Calculated properties

* rutile TiO₂ (#136), substitutional Fe on the Ti site, total magnetic moment 4 μB for q = 0 and 5 μB for q = -1: r2SCAN meta-GGA (remark: the carrier changes its orbital on the way; depends on the cell's size; such barriers missed their lab check, and real ones can be far lower) Marcus capture barrier (electron capture at charge 0) 0.09 eV
* RhCl(PF₃)₂(ads) on Rh(100): RPBE//rev-vdW-DF2 (remark: the same calculation in rev-vdW-DF2 missed its lab check on binding energies; a bond is so stretched that an adsorbate may be little more than its pieces; some starts fell apart, so it may be short-lived) harmonic free energy of adsorption at 10 Pa (200 °C) -0.75 eV, harmonic free energy of adsorption at 10 Pa (300 °C) -0.48 eV, harmonic free energy of adsorption at 10 Pa (400 °C) -0.21 eV
* product complex of the gas-phase ligand exchange SiH2(CH2CH3)(N(CH3)2) + Zn(C2H5)2 → SiH(CH2CH3)2(N(CH3)2) + ZnH(C2H5), total electron spin 0: ωB97X-D3(BJ) entropy at 298 K and 1 bar relative to the separated reactants -203.6 J/(mol K), N-Zn distance (additional bond between the two reactants) 2.28 Å, N-Zn Mayer bond order (additional bond between the two reactants) 0.21, total Hirshfeld charge on the first reactant's atoms 0.00 e
* Ru(0001), with a quarter layer of O in hcp hollows (2×2), recoil ejection of Ru from the surface, outward normal kick of 8.108 eV, Ru site with 9 Ru-Ru bonds to the surface, 1.23 Å down from the uppermost atom, 1.01 nm² surface cell at 0 K, one trajectory: r2SCAN molecular dynamics gain in potential energy (at 14.69 fs) 1.10 eV, gain in potential energy (at 27.32 fs) 1.96 eV, gain in potential energy (at 43.9 fs) 3.22 eV, gain in potential energy (at 61.88 fs) 4.57 eV, gain in potential energy (at 82.88 fs) 5.81 eV, gain in potential energy (at 109.87 fs) 6.60 eV
* HfS₂ (P-3m1) with 4.17% V substitution for Hf (6.2×10²⁰ cm⁻³), layered crystal in bulk form, neutral dopant superlattice, r2SCAN+rVV10 cell parameters of the undoped host, SOC excluded: LAK on r2SCAN+rVV10 geometries (remark: not checked against measurements) share of the conduction band edge on V 12 %, spin splitting of the conduction band edge (minority minus majority) -0.101 eV
* baddeleyite-type HfO₂, interstitial W, ground-state configuration in each charge state: DD-r2SCAN (remark: not checked against measurements) relaxation volume (charge +2, Fermi level at the valence band top) 13.3 Å³, relaxation volume (charge +2, Fermi level at the conduction band bottom) 15.8 Å³, slope of the formation energy with tensile biaxial strain in the (001) plane (charge +2, Fermi level at the valence band top) -156 meV/%, slope of the formation energy with tensile strain under uniaxial stress along [100] (charge +2, Fermi level at the valence band top) -16 meV/%
* a-In–Ga–Zn–O with cation ratio In:Ga:Zn = 5:1:6, Zn atom (bonded to 4 O; 3.57 Å from the defect) at interstitial H (charge -1; as H on metal; nearest metals Zn at 1.7 Å, Zn at 1.8 Å, Zn at 2.9 Å, Zn at 2.9 Å and In at 3.1 Å): LAK on r2SCAN geometries (remark: such values missed their lab check; a learned potential made the glass; usually not the lowest form at this charge) quadrupole coupling C_Q of ⁶⁷Zn 28.1 MHz
* AlN, substitutional Cl on the N site, total magnetic moment 0 μB for q = 0 and 1 μB for q = -1: DD-r2SCAN + one-dimensional multiphonon theory with HSE06 coupling (remark: such values missed their lab check badly, and real capture can be far faster) direct multiphonon capture cross-section at 300 K (electron capture at charge 0) 2.9e-18 cm²
* gaseous Co(acac)(C2H4)⁻, anion of: (acetylacetonato)(ethylene)cobalt: ωB97M-V//ωB97X-D3(BJ) ground-state spin multiplicity 2
* reaction Ir(cod)(Cp)* + O* → Ir(cod)* + cyclo[CH(O)CHCHCHCH]* on Ir(100), cod: 1,5-cyclooctadiene: harmonic transition-state theory on optB88-vdW//rev-vdW-DF2 (remark: the same calculation in rev-vdW-DF2 missed its lab check on barriers; the path may rise further; the barrier may be too low, as DFT didn't follow the whole path; only an estimate, as no saddle converged) log10 of the forward rate constant in s⁻¹ (200 °C, per site at unit coverages) 11.0, log10 of the forward rate constant in s⁻¹ (300 °C, per site at unit coverages) 11.2, log10 of the forward rate constant in s⁻¹ (400 °C, per site at unit coverages) 11.3, log10 of the backward rate constant in s⁻¹ (300 °C, per site at unit coverages) -15.0
* a-Al₂O₃-coated a-InGaZnO₄, O atom (bonded to 1 S at 1.71 Å, 1 Al at 1.84 Å and 1 In at 2.15 Å; bonded to the added S; at the interface) at an O vacancy with added S (charge +2; 0.7 Å into the amorphous InGaZnO4 from the interface) in a stack: PBEsol ΔSCF on HSE06 geometries (remark: atoms' shifts narrowly missed their lab check; one small model of the interface; includes a wider rearrangement of the stack; atoms move off their sites) core-level O 1s binding-energy shift (relative to the same atom without the defect) 2.20 eV, initial-state part of the O 1s shift (relative to the same atom without the defect) 1.91 eV, final-state (screening) part of the O 1s shift (relative to the same atom without the defect) 0.29 eV
* rutile GeO₂ (#136), substitutional Cu on the Ge site, charge -2, spin 1/2, about C2h symmetry, nucleus: Ge with 6 O at 1.79 to 1.93 Å, 3.44 Å from the atom with the most spin, mean of 4 alike: r2SCAN on HSE06 geometries quadrupole coupling eQVzz/h of ⁷³Ge 37.1 MHz, net spin on the atom (in its Voronoi cell) -0.002 electrons
* O interstitial near the amorphous ZrO₂/amorphous Al₂O₃ interface, in a-ZrO₂, 5.3 Å from interface 1, nearest neighbours 1 O + 2 Zr (q = +2) and 3 Zr (q = -2): r2SCAN meta-GGA (remark: one site in one model; the glass itself may hold the carrier; the defect moves or rebonds away from this site; the same calculation in HSE06 missed its lab check) transition level above valence band of amorphous ZrO2 (+2/+1) 0.03 eV
* clean Ni(111), reaction TiCl4 → TiCl3* + Cl* (dissociative adsorption), periodic surface cell, 0.83 nm²: transition-state theory on rev-vdW-DF2//r2SCAN+rVV10 (remark: r2SCAN+rVV10 missed its lab check on barriers) log10 of the rate constant of crossing the barrier in s⁻¹ (from the adsorbed state, 100 °C) 10.7, log10 of the rate constant of crossing the barrier in s⁻¹ (from the adsorbed state, 200 °C) 11.2, log10 of the rate constant of crossing the barrier in s⁻¹ (from the adsorbed state, 300 °C) 11.6, log10 of the rate constant of crossing the barrier in s⁻¹ (from the adsorbed state, 400 °C) 11.8
* P-3m1 HfS₂ doped with 3.1×10^20 cm^-3 Nb on Hf sites (2.08% substitution), bulk layered crystal, periodic array of neutral dopants, at the undoped r2SCAN+rVV10 lattice, a competing form, site symmetry -3m: r2SCAN+rVV10 (remark: not checked against measurements) energy relative to the preferred form with site symmetry 2/m 0.040 eV, mean nearest-neighbor distance of Nb 2.510 Å, displacement of Nb from the lattice site 0.00 Å, magnetic moment per dopant 1 μB
* wurtzite GaN (P63mc), Ca on Ga's site next to interstitial Li, charge +1, spin 1/2, about Cs symmetry, nucleus: N with 4 Ga at 1.92 to 1.95 Å, 2.81 Å from the atom with the most spin, mean of 2 alike: r2SCAN on HSE06 geometries quadrupole coupling eQVzz/h of ¹⁴N 0.28 MHz, net spin on the atom (in its Voronoi cell) 0.069 electrons